Simulation summary

## YSiO (Cmcm, No. 63)
DFT-PBEsol results
net magnetic moment: 0.00 μB/atom